Computed values

chalcopyrite CdSiAs2 [I-42d] | HSE06+D3 | ΔE_f -0.1 eV/atom [measured: formation enthalpy = -74.5 kJ/mol]
Pb31SnSe32 [Pm-3m] | HSE06 hybrid DFT | calculated band gap E_g 0.6 eV
YPd2P2 [I4/mmm, tetragonal], (112) facet, slab: large | RPBE | RPBE-calculated adsorption energy E_ads for CO -0.78 eV
Nb3Bi [Pm-3n], (321) surface | r2SCAN meta-GGA | E_surf 1.9 J m⁻²
Hf2In3C4 [P63/mmc, hexagonal] | r2SCAN meta-GGA | ρ_calc 9.28 g/cm^3 | E_hull (compound itself excluded from the hull) 715 meV/atom | cohesive energy per atom 5.36 eV/atom | electronic DOS g(E_F) 0.16 per eV per atom
rhombohedral bismuth telluride [R-3m, rhombohedral] | r²SCAN+D4 | ρ_calc 7.51 g/cm^3 | E_hull (compound itself excluded from the hull) -64 meV/atom [measured: density = 7.86 g/cm³ (tetradymite structure, from X-ray cell)]
MnIr8 [I4/mmm, tetragonal] | r2SCAN meta-GGA | volume 14 Å³ per atom
BaMg2Sb2 [P-3m1] | r²SCAN+rVV10 | net magnetic moment μ 0.0 μB per atom
Tl3WO7 [Cmcm] | r2SCAN meta-GGA | volume 14 Å³ per atom
Rb3CaNb4(PO4)8 [P1, triclinic] | DFT (PBEsol) (remark: the magnetic order is undecided) | net magnetic moment μ 0.0 μB per atom
Cu16Cd7MnSi8S32 [Cm, monoclinic] | HSE06 hybrid DFT | ρ_calc 4.16 g/cm^3 | E_hull (compound itself excluded from the hull) -2 meV/atom
DyHg3 [P63/mmc, hexagonal], (21-30) facet | r2SCAN meta-GGA | E_surf 0.8 J m⁻²
Ga2Al3O8 [C2/m, monoclinic], (111) facet | the study of a molecule's splitting in DFT (r²SCAN, on a path from the gas that only a learned potential relaxed) (remark: on (111)) | r2SCAN activation energy for NH3 dissociation from the gas phase 0.00 eV
Ca4Ru6O19 [I23, cubic], neutral oxygen vacancy | r2SCAN meta-GGA | M_tot(with vacancy) − M_tot(pristine) 1.19 Bohr magnetons
UIrGa5 [P4/mmm, tetragonal] | DFT (PBEsol) | ρ_calc 10.52 g/cm^3 | E_hull (compound itself excluded from the hull) -98 meV/atom | electronic DOS g(E_F) 0.35 per eV per atom
Sm2Cu2Tl [P4/mbm, tetragonal] | r2SCAN meta-GGA (remark: 4f moments left out) | net magnetic moment μ 0.0 μB per atom
CaSn2O3 [Pcca, orthorhombic] | HSE06 hybrid DFT | calculated direct band gap 2.95 eV | calculated E_g^SOC 2.61 eV
Zr2InN [P63/mmc], interstitial Ne | r2SCAN meta-GGA | binding energy of an extra neon atom to the host lattice -4.03 eV | ΔV on adding one Ne atom 13.7 Å^3 | change in total magnetic moment of the cell on adding one Ne atom 0.00 Bohr magnetons
Cs4HfSe4 [I-42m, tetragonal] | r²SCAN+rVV10 | ΔE_f -1.5 eV/atom
PdAl3 [P21/m] | r2SCAN meta-GGA | calculated band gap E_g 0.0 eV
Pd13Si2 [P-1, triclinic] | r2SCAN meta-GGA | elongation of the Wulff shape 1.03 | flatness of the Wulff polyhedron 1.01 | relative area of the most exposed facet family in the Wulff construction 15 % | mean specific surface energy of the Wulff polyhedron 1.51 J m⁻² | formation energy of a 5-nanometer particle -0.123 eV/atom | Wulff shape sphericity Ψ 0.95
TiTa3C4 [Pm-3m, cubic] | r2SCAN meta-GGA | ρ_calc 12.17 g/cm^3 | E_hull (compound itself excluded from the hull) 1 meV/atom | cohesive energy per atom 8.19 eV/atom | electronic DOS g(E_F) 0.29 per eV per atom
Cd3Se2S [Cmc21, orthorhombic] | r²SCAN+rVV10 | ΔE_f -0.7 eV/atom
Fe4Ir [I4/m, tetragonal] | r2SCAN meta-GGA (remark: 40% if the elements aren't told apart) | relative area of the most exposed facet family in the Wulff construction 28 %
δ-FeAl3Si2 [Pbcn, orthorhombic], interstitial sulfur atom | r2SCAN meta-GGA | binding energy of an extra sulfur atom to the host lattice -0.59 eV | ΔV on adding one S atom 20.1 Å^3 | change in total magnetic moment of the cell on adding one S atom 0.00 Bohr magnetons
Ti3BeP2 [Pnma, orthorhombic] | r2SCAN meta-GGA | ρ_calc 4.50 g/cm^3 | E_hull (compound itself excluded from the hull) -3 meV/atom | cohesive energy per atom 5.19 eV/atom | electronic DOS g(E_F) 0.35 per eV per atom
NaTbO2 [I41/amd, tetragonal] | HSE06 hybrid DFT (remark: 4f levels left out) | calculated direct band gap 5.64 eV
KGd(CO3)F2 [Fddd, orthorhombic], (011) facet | r2SCAN meta-GGA | ionization potential 5.5 eV
Y3Ag3Ga8 [Immm, orthorhombic], (012) facet | DFT (PBEsol) | E_surf 1.2 J m⁻²
Pd3Tl2P [Cmcm, orthorhombic] | r2SCAN meta-GGA | calculated band gap E_g 0.0 eV
Ni2TiTe3 [P21/m] | r²SCAN+rVV10 | volume 23 Å³ per atom
Fe3Co4 [I4/mmm, tetragonal] | r2SCAN meta-GGA | shear modulus μ 96 GPa | Young's modulus 248 GPa